Computed values

formula & space group & theory & result \\
\hline
NiCr₂TiO₆ & R3, No. 146 & r2SCAN+U & centroid of the Ni-projected phonon DOS 225 1/cm; centroid of the Cr-projected phonon DOS 313 1/cm; centroid of the Ti-projected phonon DOS 318 1/cm; centroid of the O-projected phonon DOS 472 1/cm \\
Cu₃MnSe₄ & P-43m, No. 215 & r2SCAN & centroid of the Cu-projected phonon DOS 137 1/cm; centroid of the Mn-projected phonon DOS 218 1/cm; centroid of the Se-projected phonon DOS 145 1/cm \\
Cs2TiF6 & P-3m1 & r2SCAN & centroid of the Cs-projected phonon DOS 63 1/cm; centroid of the Ti-projected phonon DOS 358 1/cm; centroid of the F-projected phonon DOS 269 1/cm \\
Pt₅ZnP & P4/mmm, No. 123 & r2SCAN & centroid of the Pt-projected phonon DOS 115 1/cm; centroid of the Zn-projected phonon DOS 131 1/cm; centroid of the P-projected phonon DOS 296 1/cm \\
MnO(SeO₄) & C2/c, No. 15 & r2SCAN+U & centroid of the Mn-projected phonon DOS 322 1/cm; centroid of the Se-projected phonon DOS 333 1/cm; centroid of the O-projected phonon DOS 461 1/cm \\
Eu(OH)I & C2/m, No. 12 & r2SCAN & centroid of the Eu-projected phonon DOS 87 1/cm; centroid of the O-projected phonon DOS 353 1/cm; centroid of the H-projected phonon DOS 1565 1/cm; centroid of the I-projected phonon DOS 67 1/cm \\
La₂Fe₂S₅ & Cmc2₁, No. 36 & r2SCAN & centroid of the La-projected phonon DOS 109 1/cm; centroid of the Fe-projected phonon DOS 148 1/cm; centroid of the S-projected phonon DOS 222 1/cm \\
C₇H₇MnN₇O & Cc, No. 9 & r2SCAN+rVV10 & centroid of the Mn-projected phonon DOS 175 1/cm; centroid of the C-projected phonon DOS 851 1/cm; centroid of the O-projected phonon DOS 496 1/cm; centroid of the N-projected phonon DOS 642 1/cm; centroid of the H-projected phonon DOS 1643 1/cm \\